Calculated properties

Formula  Symmetry  Functional  Highest zone-centre vibration of the computed cell [cm⁻¹]
F₂MnSn₂Te₂  P4̄m2  SevenNet-l3i5 (machine-learned potential)  177.5